At the r²SCAN level, a Zn atom (bonded to 4 O; 2.72 Å from the defect) at an O vacancy holding one H (charge -1; as H on metal; the missing O was bonded to 3 In; nearest metals In at 1.4 Å, In at 2.1 Å, In at 2.3 Å, Zn at 2.9 Å and Zn at 3.3 Å) in amorphous In-Ga-Zn-O (In:Ga:Zn = 4:2:3) (remark: such values missed their lab check; a learned potential made the glass; it may ionize in a larger cell; metals trap two of the electrons, and in HSE06 such forms are almost never as stable as charge +1) shows a quadrupole coupling C_Q of ⁶⁷Zn of -18.0 MHz and a field-gradient asymmetry η of 0.55.
At the r²SCAN level, a Zn atom (bonded to 4 O; 3.54 Å from the defect) at interstitial H (charge -1; as H on metal; nearest metals Zn at 1.6 Å, Zn at 1.6 Å, Zn at 2.6 Å, Zn at 2.8 Å and Zn at 3.5 Å) in amorphous Ga-Zn oxide (Ga:Zn = 1:2) (remark: such values missed their lab check; a learned potential made the glass; usually not the lowest form at this charge; includes a lasting rearrangement of the glass) shows a quadrupole coupling C_Q of ⁶⁷Zn of -17.6 MHz and a field-gradient asymmetry η of 0.26.
At the HSE06 on r2SCAN geometries level, a Zn atom (bonded to 4 O; 4.00 Å from the defect) at an O vacancy (charge 0; the missing O was bonded to 1 In, 1 Ga and 1 Zn; nearest metals Zn at 1.6 Å, Ga at 1.8 Å, In at 2.5 Å, Zn at 2.6 Å and In at 3.1 Å) in a-InGaZnO₄ (low density, 5.24 g/cc) (remark: such values missed their lab check; a learned potential made the glass; the sign means little, as η is near 1) shows a quadrupole coupling C_Q of ⁶⁷Zn of -24.0 MHz.
At the r²SCAN level, a Zn atom (bonded to 3 O and 1 H; to 5 O without the defect; 1.67 Å from the defect) at an O vacancy holding one H (charge +1; as H on metal; the missing O was bonded to 1 Ga and 2 Zn; nearest metals Zn at 1.7 Å, Zn at 1.8 Å, Ga at 2.6 Å, Zn at 3.1 Å and Ga at 3.2 Å) in amorphous In-Ga-Zn oxide (In:Ga:Zn = 1:1:2) (remark: such values missed their lab check; a learned potential made the glass) shows a quadrupole coupling C_Q of ⁶⁷Zn of 15.3 MHz and a field-gradient asymmetry η of 0.31.
According to LAK on r2SCAN geometries, a Zn atom (bonded to 4 O at 1.91 to 2.06 Å) in amorphous In-Ga-Zn oxide (In:Ga:Zn = 3:1:2) (defect-free, quenched sample 2) (remark: such values missed their lab check; a learned potential made the glass) has a quadrupole coupling C_Q of ⁶⁷Zn of 25.7 MHz.
According to HSE06 on r2SCAN geometries, a Zn atom (bonded to 4 O; 3.75 Å from the defect) at an O vacancy (charge +2; the missing O was bonded to 4 Zn; nearest metals Zn at 2.4 Å, Zn at 2.5 Å, Zn at 2.5 Å, Zn at 2.7 Å and Zn at 3.6 Å) in gallium zinc oxide (amorphous, 1 Ga per 5 Zn) (remark: such values missed their lab check; a learned potential made the glass) has a quadrupole coupling C_Q of ⁶⁷Zn of 29.9 MHz.
According to r²SCAN, a Zn atom (bonded to 4 O; to 3 O without the defect; 3.87 Å from the defect) at an O vacancy holding one H (charge -1; as H on metal; the missing O was bonded to 1 In, 1 Ga and 2 Zn; nearest metals Zn at 1.6 Å, In at 1.6 Å, Zn at 2.1 Å, Zn at 2.4 Å and Ga at 2.9 Å) in amorphous In-Ga-Zn-O (In:Ga:Zn = 1:1:4) (remark: such values missed their lab check; a learned potential made the glass; it may ionize in a larger cell; metals trap two of the electrons, and in HSE06 such forms are almost never as stable as charge +1) has a quadrupole coupling C_Q of ⁶⁷Zn of 31.3 MHz and a field-gradient asymmetry η of 0.19.
At the LAK on r2SCAN geometries level, a Zn atom (bonded to 4 O; 2.85 Å from the defect) at interstitial H (charge +1; as a hydroxyl; nearest metals Ga at 2.4 Å, In at 2.6 Å, In at 2.6 Å, Zn at 2.7 Å and Zn at 2.9 Å) in amorphous In-Ga-Zn-O (In:Ga:Zn = 1:3:6) (remark: such values missed their lab check; a learned potential made the glass) shows a quadrupole coupling C_Q of ⁶⁷Zn of -21.2 MHz.
At the LAK on r2SCAN geometries level, a Zn atom (bonded to 4 O; 3.60 Å from the defect) at an O vacancy (charge +2; the missing O was bonded to 1 In and 3 Zn; nearest metals Zn at 1.7 Å, In at 2.0 Å, Zn at 2.6 Å, Zn at 3.1 Å and Zn at 3.2 Å) in indium zinc oxide (amorphous, 1 In per 3 Zn) (remark: such values missed their lab check; a learned potential made the glass) shows a quadrupole coupling C_Q of ⁶⁷Zn of 30.1 MHz.
According to LAK on r2SCAN geometries, a Zn atom (bonded to 5 O; to 4 O without the defect; 3.80 Å from the defect) at interstitial H (charge -1; as a hydroxyl; nearest metals In at 2.5 Å, In at 2.6 Å, In at 2.6 Å, In at 2.7 Å and Zn at 3.4 Å) in amorphous In-Ga-Zn-O (In:Ga:Zn = 5:1:3) (remark: such values missed their lab check; a learned potential made the glass; it may ionize in a larger cell; metals trap two of the electrons, and in HSE06 such forms are almost never as stable as charge +1; includes a lasting rearrangement of the glass) has a quadrupole coupling C_Q of ⁶⁷Zn of 12.0 MHz.
According to LAK on r2SCAN geometries, a Zn atom (bonded to 5 O; 3.78 Å from the defect) at interstitial H (charge -1; as H on metal; nearest metals Zn at 1.7 Å, Zn at 1.9 Å, Ga at 2.4 Å, Ga at 3.2 Å and Zn at 3.3 Å) in gallium zinc oxide (amorphous, 1 Ga per 1 Zn) (remark: such values missed their lab check; a learned potential made the glass; usually not the lowest form at this charge; the sign means little, as η is near 1) has a quadrupole coupling C_Q of ⁶⁷Zn of -15.2 MHz.
According to HSE06 on r2SCAN geometries, a Zn atom (neighbours O at 1.91, 1.92 and 2.02 Å; H at 1.87 Å; nearest metal Ga at 2.96 Å; 1.87 Å from the defect) at interstitial H (charge -1; as H on metal; nearest metals Zn at 1.9 Å, In at 1.9 Å, Ga at 2.6 Å, In at 2.8 Å and Zn at 2.8 Å) in amorphous In-Ga-Zn oxide (In:Ga:Zn = 1:3:2) (remark: such values missed their lab check; a learned potential made the glass; usually not the lowest form at this charge; includes a lasting rearrangement of the glass) has a quadrupole coupling C_Q of ⁶⁷Zn of -34.2 MHz and a field-gradient asymmetry η of 0.79.